Simulation summary

monoclinic NaRuO3 (C2/m) was studied in MACE-MPA-0 (machine-learned potential) (remark: doubtful: it relaxed to a cell whose proportions differ from the given one's by over 8%), where its modulus of rigidity (Hill average) equals 21.61 GPa, its Young's modulus E in the Hill approximation equals 58.32 GPa, its highest phonon frequency at q = 0 for the cell used in the calculation equals 533.3 1/cm, its Poisson's ratio ν_H in the Hill approximation equals 0.349, its polycrystalline longitudinal sound velocity equals 4.702 km s⁻¹ and its v_t (polycrystal) equals 2.262 km s⁻¹. Within r²SCAN+D3(BJ), an Ag-for-Ge substitution (Ag(Ge)) in thortveitite-type Sc2Ge2O7 (sublattice concentration 1/6) is found to have a substitution energy of 7.70 eV. orthorhombic YLu2Sc3Pd6 (Immm) was studied in PET-MAD-S 1.6 (machine-learned potential), where its incompressibility equals 91 GPa. orthorhombic Mo2WPt6Cu2Ni (Amm2) was studied in DFT (PBEsol), where its DOS within ~0.4 eV of E_F equals 0.815 states/eV per atom and its enthalpy of mixing ΔH_mix from the Cmmm end members Mo2WPt6Cu3 and Mo2WPt6Ni3 equals 7.747 meV per atom. Within DFT (r2SCAN), a neutral Cd vacancy defect (v(Cd)) (site 2 of 2) in monoclinic Ba2Cd2Sb3 (C2/m) (28-atom supercell, referenced to the pure elements) is found to have an E_form of 1.71 eV. A C-for-N substitution (C(N)) in tetragonal La2PtN2 (I4/mmm) (sublattice concentration 1/10) was studied in DFT (PBEsol), where its substitution energy equals 2.91 eV. Within BEEF-vdW, orthorhombic MoRh2 (100) (Pnma) (d_slab = 4.7 Å) is found to have a DOS within ~0.2 eV of E_F of 1.148 states/eV per atom. Within DFT (r2SCAN), Pd substituting for Rh in NbRh3 (Pm-3m) (16.7% Pd) is found to have a DOS within ~0.4 eV of E_F of 0.613 states/eV per atom. An isolated sheet of Hf2TaS3Te3 was studied in r²SCAN+D3(BJ), where its DOS within ~0.4 eV of E_F equals 0.397 states/eV per atom. monoclinic Al2Te3 (010) (Cc) (d_slab = 12.7 Å) was studied in MGGAC, where its CBM depth below vacuum equals 3.85 eV. Neutral antisite N on the Ga sublattice (N(Ga)) (site 1 of 3) in monoclinic Ga3SiCN3 (Pm) (32-atom supercell, referenced to the pure elements) was studied in DFT (LDA) (remark: doubtful: it includes the strain energy of another functional's geometry), where its E_form equals 5.94 eV. A thin film exposing the (10-10) face of Ca2MgRh3 (around 10 Å in thickness, indices relative to the ordered structure's axes) was studied in HISS, where its calculated energy band gap equals 0.00 eV. The (001) surface of TlI3 (Pnma) (9.6 Å film) was studied in DFT (PBEsol), where its CBM depth below vacuum equals 4.41 eV. monoclinic La2CuSi2 (010) (C2/m) (d_slab = 6.3 Å) was studied in DFT (r2SCAN), where its work function Φ equals 3.29 eV. A Cd-for-Au substitution (Cd(Au)) in hexagonal Hf3Ir2Au3 (P-62m) (sublattice concentration 1/9) was studied in DFT (r2SCAN) (remark: doubtful), where its DOS within ~0.4 eV of E_F equals 0.452 states/eV per atom. cubic HgTl (110) (Pm-3m) (d_slab = 13.3 Å) was studied in DFT (r2SCAN), where its nearest-neighbor distance averaged over all atoms equals 3.257 Å, its film thickness t from the outermost nuclear positions equals 10.78 Å and its smallest interatomic separation equals 3.205 Å. tetragonal Zr5Fe4Co (P4/mmm) was studied in DFT (r2SCAN), where its net magnetic moment μ equals 0.36 μB/atom. V substituting for Nb (4-fold site) in Nb5Si3 (Fmmm) (1 in 20) was studied in DFT (r2SCAN), where its lattice constant a equals 9.261 Å, its b lattice parameter equals 9.263 Å, its lattice parameter c equals 11.89 Å, its mean dopant–neighbour distance over the 4 closest atoms equals 2.515 Å and its lattice volume change on a per-atom basis equals -1.018 %. Within DFT (r2SCAN), tetragonal HfTa2Ge2 (100) (P4/mbm) (d_slab = 13.9 Å) is found to have a surface formation energy of 2.36 J m-2. Within DD-r²SCANH, a Si-for-Ge substitution (Si(Ge)) in monoclinic ZnInGeN3 (P21) (sublattice concentration 1/6) is found to have a calculated largest energy gap near the Fermi level of 2.580 eV and a calculated energy gap between occupied and unoccupied states of 2.580 eV. The (001) surface of V3B3C (Cmcm) (5.9 Å film) was studied in DFT (PBEsol), where its DOS within ~0.2 eV of E_F equals 0.566 states/eV per atom. Within hybrid DFT (HSE06), tetragonal MgLaPdSi2 (100) (I-4m2) (d_slab = 10.4 Å) (remark: doubtful: it includes the strain energy of another functional's geometry) is found to have a surface formation energy of 1.47 J m-2. Within r²SCAN+SOC, orthorhombic Hf2TaMoSi2 (100) (Pmn21) (d_slab = 5.3 Å) (remark: doubtful: it includes the strain energy of another functional's geometry) is found to have a surface formation energy of 2.87 J m-2. tetragonal CaTaIr (101) (P4/nmm) (d_slab = 3.7 Å) was studied in optPBE-vdW, where its work function Φ equals 3.78 eV. Within r²SCAN0, a Ge-for-Cd substitution (Ge(Cd)) in stannite Cu2CdSiTe4 (I-42m) (sublattice concentration 1/4) (remark: doubtful: the k-mesh, or the interpolation on it, may be too coarse) is found to have a calculated largest energy gap near the Fermi level of 0.901 eV and a calculated energy gap between occupied and unoccupied states of 0.901 eV. Within hybrid DFT (HSE06), monoclinic Au6Ag2Zn3 (100) (C2/m) (d_slab = 13.9 Å) is found to have a work function Φ of 4.57 eV. Within PET-OMat-S (machine-learned potential), Ni8Al (I4/mmm) is found to have a modulus of rigidity (Hill average) of 87.12 GPa, a Young's modulus E in the Hill approximation of 227.7 GPa, an elastic stiffness constant C11 of 342.1 GPa, an elastic stiffness constant C12 of 85.07 GPa, an elastic stiffness constant C13 of 162.3 GPa and an elastic stiffness constant C33 of 263.6 GPa. Within MACE-MPA-0 (machine-learned potential), orthorhombic SrAuZn2Ge (Fmm2) is found to have an incompressibility of 63 GPa. Within DFT (r2SCAN), orthorhombic SrGaBi (Pnma) is found to have a lattice constant a of 8.495 Å, a b lattice parameter of 4.897 Å, a lattice parameter c of 9.334 Å, a density ρ of 6.267 g cm⁻³, a nearest-neighbor distance averaged over all atoms of 2.978 Å and a smallest interatomic separation of 2.688 Å. Within mBEEF, hexagonal W6P5N (P-62m) is found to have a volume of 13.5 A^3/atom. trigonal Ca2Au6Sb (10-10) (P-3m1) (d_slab = 16.5 Å) was studied in DFT (PBEsol), where its work function Φ equals 3.91 eV. Within DFT (r2SCAN), NiAs-type BaO (10-10) (d_slab = 9.7 Å) is found to have a surface formation energy of 0.69 J m-2.